DFT results

Task: estimate the r²SCAN result for Ir₃In₄ (R3̄m).
Answer: density of states within about 0.2 eV of the Fermi level 0.455 states/eV per atom